Computed values

crystal, space group, case, method, result, expt.
Mo2WTaC4, "P-6m2, No. 187", -, GGA-PBEsol, volumetric mass density 10.38 g/cm^3; average nearest-neighbor distance 2.083 Å; cell parameter a 3.609 Å; cell parameter along the c axis 8.580 Å; average C-site bond length (4 nearest neighbors) 2.097 Å, -
Ru3Co5Si2Ge2, "Pmm2, No. 25", -, GGA-PBE, volumetric mass density 8.979 g/cm^3; average nearest-neighbor distance 2.379 Å; cell parameter a 3.871 Å; lattice constant b 5.125 Å; cell parameter along the c axis 7.451 Å; Ru-site bond distance averaged over the first neighbor shell 2.695 Å, -
ZnCdO2, "Pmn2_1, No. 31", -, GGA-PBE, volumetric mass density 6.014 g/cm^3; average nearest-neighbor distance 2.051 Å; cell parameter a 3.442 Å; lattice constant b 6.170 Å; cell parameter along the c axis 5.455 Å; average O-site bond length (4 nearest neighbors) 2.122 Å, -
LaYAl2O6, Imm2, -, GGA-PBEsol, volumetric mass density 5.952 g/cm^3; average nearest-neighbor distance 1.983 Å; cell parameter a 5.296 Å; lattice constant b 7.480 Å; cell parameter along the c axis 5.321 Å; average Y-site bond length (5 nearest neighbors) 2.326 Å, -
NiMnFe, "P3m1, No. 156", -, GGA-PBEsol, volumetric mass density 9.222 g/cm^3; average nearest-neighbor distance 2.369 Å; cell parameter a 2.427 Å; cell parameter along the c axis 5.982 Å; average Mn-site bond length (12 nearest neighbors) 2.420 Å, -
Hf3S4Se2, "P-3m1, No. 164", "P-3m1 ordering, 33% unlike pairs", PBE+D3(BJ), volumetric mass density 6.764 g/cm^3; average nearest-neighbor distance 2.565 Å; cell parameter a 3.638 Å; cell parameter along the c axis 17.60 Å, -
Bi2AlGa, "Cm, No. 8", -, GGA-PBE, volumetric mass density 6.391 g/cm^3; average nearest-neighbor distance 2.786 Å; cell parameter a 23.57 Å; lattice constant b 4.555 Å; cell parameter along the c axis 7.472 Å; interaxial angle β in the conventional cell 90.01 degrees, -
Al2SeS, P-3m1, P3m1 order with 0% unlike pairs, PBE+D3(BJ), volumetric mass density 2.984 g/cm^3; average nearest-neighbor distance 2.382 Å, -
Zr2CaBaO6, "I-42m, No. 121", -, r²SCAN, volumetric mass density 5.412 g/cm^3; average nearest-neighbor distance 2.205 Å; cell parameter a 5.773 Å; cell parameter along the c axis 8.393 Å; average Ba-site bond length (8 nearest neighbors) 2.827 Å, -
Zn2GaNi, "P4/mmm, No. 123", -, GGA-PBE, volumetric mass density 7.447 g/cm^3; average nearest-neighbor distance 2.585 Å; cell parameter a 2.741 Å; cell parameter along the c axis 7.692 Å; average Ga-site bond length (12 nearest neighbors) 2.875 Å, -
Ga5Al3O12, "P1, No. 1", -, GGA-PBE, volumetric mass density 5.533 g/cm^3; average nearest-neighbor distance 1.923 Å; cell parameter a 4.984 Å; lattice constant b 5.105 Å; cell parameter along the c axis 7.331 Å; Ga-site bond distance averaged over the first neighbor shell 2.061 Å, -
ZnPt, "P6_3/mmc, No. 194", -, GGA-PBEsol, volumetric mass density 13.09 g/cm^3; average nearest-neighbor distance 2.554 Å; cell parameter a 3.741 Å; cell parameter along the c axis 5.452 Å; average Zn-site bond length (6 nearest neighbors) 2.554 Å, -
strontium tin oxide (SrSnO3), "P6_3/mmc, No. 194", -, GGA-PBEsol, volumetric mass density 5.645 g/cm^3; average nearest-neighbor distance 2.234 Å; cell parameter a 5.644 Å; cell parameter along the c axis 5.424 Å; average O-site bond length (2 nearest neighbors) 2.087 Å, "SrSnO3 (orthorhombic, Pnma): density 6.56 g/cm³ (powder, X-ray density)"
NbTaK2O6, "Fm-3m, No. 225", -, GGA-PBEsol, volumetric mass density 5.872 g/cm^3; average nearest-neighbor distance 2.158 Å; cell parameter a 7.973 Å; average K-site bond length (3 nearest neighbors) 2.819 Å, -
Cu4CdMgO6, "Cm, No. 8", -, GGA-PBE, volumetric mass density 5.351 g/cm^3; average nearest-neighbor distance 1.981 Å; cell parameter a 5.642 Å; lattice constant b 9.906 Å; cell parameter along the c axis 5.407 Å; interaxial angle β in the conventional cell 90.64 degrees, -
WNbO5, "I4mm, No. 107", -, GGA-PBE, volumetric mass density 4.528 g/cm^3; average nearest-neighbor distance 1.886 Å; cell parameter a 5.282 Å; cell parameter along the c axis 9.379 Å; average Nb-site bond length (5 nearest neighbors) 1.944 Å, -
ZrHfGe2O8, "C222, No. 21", -, GGA-PBE, volumetric mass density 5.894 g/cm^3; average nearest-neighbor distance 1.951 Å; cell parameter a 5.455 Å; lattice constant b 10.28 Å; cell parameter along the c axis 5.455 Å; average Ge-site bond length (6 nearest neighbors) 1.949 Å, -
gallium(III) phosphide (GaP), "P6_3/mmc, No. 194", -, rev-vdW-DF2, volumetric mass density 3.383 g/cm^3; average nearest-neighbor distance 2.257 Å; cell parameter a 3.909 Å; average Ga-site bond length (3 nearest neighbors) 2.257 Å, "GaP (zinc blende, F-43m): density 4.138 g/cm³"
MgSnSeTe, "P3m1, No. 156", -, r²SCAN, volumetric mass density 4.290 g/cm^3; average nearest-neighbor distance 2.731 Å; cell parameter a 4.898 Å; cell parameter along the c axis 6.514 Å; average Sn-site bond length (4 nearest neighbors) 2.891 Å, -
ZrHfS4, "P-1, No. 2", -, r2SCAN+D3(BJ), volumetric mass density 4.909 g/cm^3; average nearest-neighbor distance 2.538 Å; cell parameter a 6.891 Å; lattice constant b 7.296 Å; cell parameter along the c axis 11.27 Å, -
B1-MoN, Fm-3m, -, GGA-PBEsol, volumetric mass density 9.222 g/cm^3; average nearest-neighbor distance 2.147 Å; cell parameter a 4.294 Å; shortest interatomic distance involving Mo 2.147 Å, "MoN (B1, Fm-3m): a = 4.24 Å (film, after annealing at 6 GPa and 1200 C, minority phase, X-ray diffraction); MoN (phase not stated): density 9180 kg/m³"
beta-ZnNi, "Pm-3m, No. 221", -, GGA-PBEsol, volumetric mass density 8.954 g/cm^3; average nearest-neighbor distance 2.463 Å; cell parameter a 2.844 Å; shortest interatomic distance involving Ni 2.463 Å, "a = 2.914 Å (β, CsCl type, high-temperature phase, above 890°)"
ZnCdS2, "P-4m2, No. 115", -, GGA-PBE, volumetric mass density 4.370 g/cm^3; average nearest-neighbor distance 2.422 Å; cell parameter a 4.000 Å; cell parameter along the c axis 5.747 Å; average S-site bond length (4 nearest neighbors) 2.465 Å, -
PtIr2TiSi4, "Pm, No. 6", -, GGA-PBEsol, volumetric mass density 10.34 g/cm^3; average nearest-neighbor distance 2.413 Å; cell parameter a 5.559 Å; lattice constant b 3.760 Å; cell parameter along the c axis 5.827 Å; interaxial angle β in the conventional cell 102.8 degrees, -